Simulation summary

At the B3LYP-D4/C-PCM with no outer waters level, aqueous-phase [Al(C<sub>6</sub>H<sub>4</sub>O<sub>2</sub>)(OH)(H<sub>2</sub>O)<sub>3</sub>] (octahedral, singlet, ligand bound by 2 phenolic O; ligand, in any protonation state: catecholate) shows a shortest bond length from Al to the ligand's phenolic O of 1.853 Å, a longest bond length from Al to the ligand's phenolic O of 1.859 Å, a length of the Al–O(H) bond of 1.788 Å, a shortest Al–O(aqua) bond length of 1.996 Å and a longest Al–O(aqua) distance of 2.043 Å.